First-principles data

compound, space group, case, functional, remark, result, measured
hexagonal Ti5Ge3, P63/mcm, "Na(Ti) defect (8-fold site), 1 of 20 replaced", TM, -, N(E) within ~0.4 eV of E_F 0.752 states/eV per atom, -
trigonal ordered W0.5Mo0.5SeTe, P-3m1, "vanadium incorporated on the W sublattice, 1 of 6 replaced", optB88-vdW, doubtful: it includes the strain energy of another functional's geometry, energy of substitution -0.51 eV, -
triclinic Cd5ZnS4Se2, P1, "Cl(S) defect (site 1 of 4), 1 of 8 replaced", LDA, doubtful: it includes the strain energy of another functional's geometry, energy of substitution 0.55 eV, -
TaMoFe4, -, "slab cut parallel to the (10-10) plane, roughly 8 angstroms thick", v2-sregTM, doubtful, vacuum work function 4.49 eV, -
trigonal ordered SrNi2Ge0.5Si0.5(10-10) surface, P-3m1, 7.0 Å thick, r²SCAN, -, vacuum work function 3.12 eV, -
tetragonal Ca2YZn3, P4/mmm, -, PET-OMAD-S (machine-learned potential), -, single-crystal elastic constant C44 34.84 GPa; ν_H 0.241; longitudinal sound speed in the polycrystalline material 4.273 km/s; polycrystalline shear wave velocity 2.497 km/s; Θ_D (elastic) 290.2 K, -
Ir7Co, Fm-3m, "Ni substituting for Co, 1 in 4", GGA-PBEsol, -, N(E) within ~0.4 eV of E_F 1.129 states/eV per atom; spin polarization around the Fermi energy 9.55 %; total spin moment m_s of the cell 5.959 μ_B; largest single-site spin moment (m_max) 1.397 μ_B, -
tetragonal YV4Fe8, I4/mmm, -, GGA-PBEsol, -, unit-cell edge length a 8.293 angstrom; cell parameter along the c axis 4.648 angstrom, "a = 8.529, c = 4.796 Å (ThMn12 type)"
tetragonal EuFCl, P4/nmm, "Br(Cl) defect, 1 of 8 replaced", HSE, -, theoretical largest spacing between adjacent energy levels near the Fermi level 2.891 eV; theoretical energy gap between occupied and unoccupied states 2.891 eV; total spin moment m_s of the cell 56 μ_B; largest single-site spin moment (m_max) 6.865 μ_B, -
monoclinic Cd2OS, Cm, -, HSE, -, theoretical largest spacing between adjacent energy levels near the Fermi level 1.141 eV; theoretical energy gap between occupied and unoccupied states 1.141 eV, -
hexagonal Y2SnC(11-20) surface, P63/mmc, 3.6 Å thick, HSE, doubtful, theoretical energy band gap 0.62 eV, -
orthorhombic BaPd3Ge, Imma, "Ag(Pd) defect (site 2 of 2), 1 of 18 replaced", r²SCAN, -, N(E) within ~0.4 eV of E_F 0.403 states/eV per atom, -
orthorhombic Rb2PdSSe, Imm2, -, HSE, -, theoretical largest spacing between adjacent energy levels near the Fermi level 2.067 eV; theoretical energy gap between occupied and unoccupied states 2.067 eV, -
monoclinic MgCu2SiSe3Te(010) surface, Cm, 16.3 Å thick, HISS, doubtful: it includes the strain energy of another functional's geometry, surface energy 0.51 J m⁻², -
rhombohedral CdZn6Se7, R3m, "V(Zn)[0] defect (site 3 of 6), 42 atoms/cell", r²SCAN, -, average displacement of first-nearest-neighbor atoms away from the defect site -0.109 angstrom; maximum host-atom displacement 0.284 angstrom, -
hexagonal Nb2Mn3Rh, P63/mmc, "Nb(Rh)[0] defect, pure-element reservoirs, 36-atom supercell", HSE, doubtful: it includes the strain energy of another functional's geometry, ΔE_f 1.82 eV, -
Th5Pb4, P63/mcm, "Sb substituting for Pb (9-fold site), 1 in 16", SCAN+rVV10, doubtful: it includes the strain energy of another functional's geometry, energy of substitution -0.83 eV, -
cubic Mo3Rh, Pm-3n, -, SevenNet-0 (machine-learned potential), -, formation energy per atom -0.16 eV atom⁻¹, -
Ti2RuAu, P4/mmm, "(110) surface, 8.6 Å film", r2SCAN+SOC, -, surface energy 1.82 J m⁻², -
monoclinic Ta3NbV(100) surface, C2/m, 6.6 Å thick, PET-OMat-S (machine-learned potential), -, surface energy 2.34 J m⁻², -
tetragonal Hf2FePtSb2, I-42d, "Hf(Fe)[0] defect, pure-element reservoirs, 24-atom supercell", SevenNet-l3i5 (machine-learned potential), -, ΔE_f 2.98 eV, -
tetragonal Zr4AgZn(110) surface, P4/mmm, 9.2 Å thick, HSE, -, N(E) within ~0.2 eV of E_F 0.794 states/eV per atom, -
tetragonal HfZr2Ga2(100) surface, P4/mbm, 3.6 Å thick, SevenNet-l3i5 (machine-learned potential), -, surface energy 1.85 J m⁻², -
monoclinic MgAl2GeN4, Pm, "Mg(Ge)[0] defect, 32 atoms/cell", HLE17, -, total spin moment m_s of the cell 1.999 μ_B; largest single-site spin moment (m_max) 0.735 μ_B, -
trigonal Rb2YScS4(11-20) surface, P-3m1, 5.9 Å thick, HISS, -, theoretical lowest direct bandgap 3.139 eV, -
CuPtNi2Al4, C2/m, -, HSE, -, volume per atom 12.8 Å³/atom, -
rhombohedral Cu2RhI6, R-3, -, HSE06+D3(BJ), -, theoretical energy band gap 0.00 eV, -
monoclinic Hf2Co3Si4(001) surface, P21/c, 7.2 Å thick, r²SCAN, -, theoretical energy band gap 0.00 eV, -
TlCoCl3, P63/mmc, "(10-10) surface, 17.6 Å film", WC, -, theoretical energy band gap 0.00 eV, -
tetragonal MnCu2Ga, P4/mmm, "Cu(Mn)[0] defect, 32 atoms/cell", optPBE-vdW, -, N(E) within ~0.4 eV of E_F 0.458 states/eV per atom; spin polarization around the Fermi energy 0.87 %; total spin moment m_s of the cell 2.905 μ_B; largest single-site spin moment (m_max) 3.204 μ_B, -
tetragonal MgCuAgI4, I-4, -, PET-MAD-S 1.6 (machine-learned potential), -, bulk modulus 17 GPa, -
monoclinic PtNi2Cu3, Pm, -, EAM (force field), -, volume per atom 11.6 Å³/atom, -